Simulation summary

- gas-phase dissociative electron attachment e⁻ + SnMe(NH2) → SnMe⁻ + NH2: B2GP-PLYP-D3(BJ)//ωB97X-D3(BJ) (remark: not checked against measurements) thermochemical threshold energy at 0 K 2.40 eV
- 4H-CSi (P6$_{3}$mc, no. 186), O$_{C}$-H$_{i}$ pair, 4H polytype, charge -1, C1 symmetry, local vibrational mode: the highest of 4: DFT-r2SCAN share of the mode's kinetic energy (on the defect's H) 0.98, angle of the motion from the c axis (for the defect's H) 86 degrees